Calculated properties

## amorphous In-Ga-Zn-O (In:Ga:Zn = 2:1:1), In atom (bonded to 5 O; 2.70 Å from the defect) at interstitial H (charge -1; as H on metal; nearest metals Ga at 1.6 Å, Zn at 2.4 Å, In at 2.7 Å, In at 3.3 Å and In at 3.3 Å)
LAK on r²SCAN geometries results
remark: such values missed their lab check, which had only other elements; a learned potential made the glass; usually not the lowest form at this charge
QCC C_Q for In-115: -240 MHz

## amorphous In-Ga-Zn-O (In:Ga:Zn = 5:1:6), In atom (bonded to 5 O; 3.11 Å from the defect) at an O vacancy holding two H (charge 0; as two H on metals; the missing O was bonded to 1 In and 3 Zn; nearest metals Zn at 1.9 Å, Zn at 1.9 Å, In at 2.1 Å, Zn at 2.2 Å and In at 3.6 Å)
r2SCAN results
remark: such values missed their lab check, which had only other elements; a learned potential made the glass
QCC C_Q for In-115: 327 MHz
EFG asymmetry parameter η: 0.46

## amorphous InGaZnO4, In atom (bonded to 5 O; to 4 O without the defect; 3.61 Å from the defect) at an O vacancy (charge 0; the missing O was bonded to 1 In, 1 Ga and 2 Zn; nearest metals Ga at 1.8 Å, In at 2.3 Å, Zn at 2.5 Å, Zn at 2.5 Å and Zn at 3.2 Å)
HSE06 on r²SCAN geometries results
remark: such values missed their lab check, which had only other elements; a learned potential made the glass
QCC C_Q for In-115: -286 MHz

## amorphous oxide of In and Ga in the atomic ratio 2:1, In atom (bonded to 6 O; 3.64 Å from the defect) at an O vacancy holding one H (charge -1; as H on metal; the missing O was bonded to 3 In and 1 Ga; nearest metals In at 1.7 Å, Ga at 2.2 Å, In at 2.2 Å, Ga at 2.5 Å and Ga at 3.5 Å)
LAK on r²SCAN geometries results
remark: such values missed their lab check, which had only other elements; a learned potential made the glass; metals trap two of the electrons, and in HSE06 such forms are almost never as stable as charge +1
QCC C_Q for In-115: -79 MHz

## amorphous oxide of In and Zn in the atomic ratio 5:1, In atom (bonded to 5 O; 3.58 Å from the defect) at an O vacancy holding one H (charge +1; as H on metal; the missing O was bonded to 1 In and 2 Zn; nearest metals In at 1.8 Å, Zn at 2.1 Å, Zn at 2.7 Å, In at 3.6 Å and In at 3.6 Å)
r2SCAN results
remark: such values missed their lab check, which had only other elements; a learned potential made the glass
QCC C_Q for In-115: -65 MHz
EFG asymmetry parameter η: 0.83

## amorphous In-Ga-Zn-O (In:Ga:Zn = 10:1:1), In atom (bonded to 5 O at 2.07 to 2.17 Å) (the higher in coupling of 2 such), defect-free, quenched sample 2
HSE06 on r²SCAN geometries results
remark: such values missed their lab check, which had only other elements; a learned potential made the glass
QCC C_Q for In-115: 255 MHz

## amorphous oxide of In and Zn in the atomic ratio 1:1, In atom (bonded to 6 O; 3.94 Å from the defect) at interstitial H (charge -1; as H on metal; nearest metals In at 1.8 Å, In at 2.0 Å, In at 2.9 Å, In at 2.9 Å and In at 3.0 Å)
HSE06 on r²SCAN geometries results
remark: such values missed their lab check, which had only other elements; a learned potential made the glass; usually not the lowest form at this charge
QCC C_Q for In-115: -176 MHz

## amorphous In-Ga-Zn-O (In:Ga:Zn = 1:4:1), In atom (bonded to 6 O; 3.10 Å from the defect) at interstitial H (charge -1; as a hydroxyl; nearest metals Ga at 2.4 Å, Ga at 2.5 Å, Ga at 2.9 Å, In at 3.1 Å and Ga at 3.3 Å)
HSE06 on r²SCAN geometries results
remark: such values missed their lab check, which had only other elements; a learned potential made the glass; metals trap two of the electrons, and in HSE06 such forms are almost never as stable as charge +1
QCC C_Q for In-115: 212 MHz

## amorphous In-Ga-Zn-O (In:Ga:Zn = 2:1:2), In atom (bonded to 6 O; 2.84 Å from the defect) at interstitial H (charge -1; as a hydroxyl; nearest metals Zn at 2.3 Å, In at 2.5 Å, Zn at 2.5 Å, In at 2.6 Å and Ga at 2.7 Å)
r2SCAN results
remark: such values missed their lab check, which had only other elements; a learned potential made the glass; it may ionize in a larger cell; metals trap two of the electrons, and in HSE06 such forms are almost never as stable as charge +1; includes a lasting rearrangement of the glass
QCC C_Q for In-115: 151 MHz
EFG asymmetry parameter η: 0.86

## amorphous oxide of In and Ga in the atomic ratio 3:1, In atom (bonded to 5 O and 1 H; to 5 O without the defect; 2.01 Å from the defect) at an O vacancy holding one H (charge -1; as H on metal; the missing O was bonded to 3 In and 1 Ga; nearest metals In at 2.0 Å, Ga at 2.1 Å, In at 2.5 Å, In at 3.3 Å and In at 3.6 Å)
HSE06 on r²SCAN geometries results
remark: such values missed their lab check, which had only other elements; a learned potential made the glass; it may ionize in a larger cell; metals trap two of the electrons, and in HSE06 such forms are almost never as stable as charge +1; includes a lasting rearrangement of the glass
QCC C_Q for In-115: -223 MHz

## amorphous In-Ga-Zn-O (In:Ga:Zn = 4:2:3), In atom (with a share of the trapped electrons; neighbours O at 2.24, 2.24, 2.26 and 2.32 Å; nearest metal Zn at 2.72 Å; 2.08 Å from the defect) at an O vacancy (charge 0; the missing O was bonded to 3 In and 1 Zn; nearest metals Zn at 1.8 Å, In at 2.1 Å, In at 2.6 Å, In at 2.7 Å and Ga at 3.1 Å)
HSE06 on r²SCAN geometries results
remark: such values missed their lab check, which had only other elements; a learned potential made the glass
QCC C_Q for In-115: -297 MHz
EFG asymmetry parameter η: 0.43

## amorphous In-Ga-Zn-O (In:Ga:Zn = 2:1:3), In atom (bonded to 6 O; to 5 O without the defect; 3.88 Å from the defect) at an O vacancy (charge 0; the missing O was bonded to 1 In, 1 Ga and 2 Zn; nearest metals Ga at 1.7 Å, In at 1.9 Å, Zn at 2.0 Å, Zn at 2.6 Å and Ga at 2.8 Å)
HSE06 on r²SCAN geometries results
remark: such values missed their lab check, which had only other elements; a learned potential made the glass; it may ionize in a larger cell
QCC C_Q for In-115: 137 MHz